Computed values

Within r²SCAN on HSE06 geometries, a Hf-on-Y substitution complexed with an O vacancy defect in cubic Y2O3 (charge 0, spin 1/2, on the Y site with 6 O at a mean 2.28 Å, about C1 symmetry, nucleus: Y with 5 O at 2.24 to 2.35 Å, with the most spin) (remark: hardly checked against measurements for such a metal; the orbital term is left out, and may be large; the isotropic part lacks core polarization) is found to have a ⁸⁹Y isotropic hyperfine coupling constant of -27.7 MHz and an A_dip(⁸⁹Y) (A∥ = A_iso + 2A_dip) of -4.25 MHz.